* HfO₂ in No. 29, complex of a La substitutional on Hf and an Y substitutional on Hf, charge -1, spin 1/2, about C1 symmetry, nucleus: Hf with 7 O at 2.04 to 2.23 Å, 3.02 Å from the atom with the most spin: DD-PBE0 on HSE06 geometries (remark: this charge is never the stable one; the electron may be partly the host's own; the isotropic part lacks core polarization) Hf-177 isotropic HFCC -6.37 MHz, dipolar ¹⁷⁷Hf hyperfine coupling constant T (A∥ = a_iso + 2T) -0.27 MHz